## FeOHBr (space group C2/m, no. 12)
r2SCAN+U+rVV10 results
net magnetic moment: 0.00 μB per atom

## RuNaO3 (space group Pnma, no. 62)
r2SCAN+rVV10 results
volume: 10.5 Å³ per atom

## CoLiRb2F6 (space group Fm-3m, no. 225)
r2SCAN meta-GGA results
calculated band gap: 1.11 eV

## IrCoMnZr (space group F-43m, no. 216)
r2SCAN meta-GGA results
largest atomic moment: 3.87 μB
magnetisation: 0.98 T
size of the spin polarisation at Fermi level: 52 %
lead of parallel spins over the best other order: 131 meV per magnetic atom

## Ni4FeLa (space group P63/mmc, no. 194)
r2SCAN meta-GGA results
volume: 14.4 Å³ per atom

## HgTlCsSe2 (space group Pmc21, no. 26)
r2SCAN+rVV10 results
net magnetic moment: 0.00 μB per atom

## LiMnPdGe (space group F-43m)
r2SCAN meta-GGA results
formation energy: -0.43 eV per atom

## Mn2ZrN2 (space group C2/m)
r2SCAN+rVV10 results
volume: 12.1 Å³ per atom

## ZrZn3Ag2F12 (space group P4/mmm, no. 123)
r2SCAN meta-GGA results
net magnetic moment: 0.00 μB per atom

## CsTiF5 (space group C2/m)
r2SCAN meta-GGA results
formation energy: -3.56 eV per atom

## Cu3KAs2 (space group R-3m, no. 166)
HSE06+D3 results
volume: 18.5 Å³ per atom

## BaHPO4·H2O (space group P1)
an optimally tuned hybrid (PBE-based, with a spin-orbit correction) results
calculated excess of the least direct gap over the band gap, by the optimally tuned hybrid: 0.32 eV

## Ag2Na2Ge (space group Fdd2, no. 43)
r2SCAN meta-GGA results
volume: 23.1 Å³ per atom

## SnNiLi (space group F-43m, no. 216)
r2SCAN meta-GGA results
density: 5.94 g/cm³
energy above competing phases: 186 meV/atom
cohesive energy: 3.29 eV/atom
states at Fermi level: 0.54 per eV per atom

## W4ScB5 (space group Cmcm, no. 63)
r2SCAN meta-GGA results
shear modulus: 205 GPa
Young's modulus: 503 GPa

## ThCo2SrO6 (space group P1, no. 1)
r2SCANh results
formation energy: -2.53 eV per atom